HSE06 gives interstitial H near the interface of Al2SiO5 on GaN(0001) (2.8 Å into the amorphous Al2SiO5 from interface 2, the N face, (000-1), of GaN against Al2SiO5, bonded to 1 O at charge +1, bonded to 1 Al at charge -1) (remark: one site in one model; this method missed its lab check) an isotropic H-1 hyperfine coupling of the atom with the most spin (charge state 0) of 1436.5 MHz.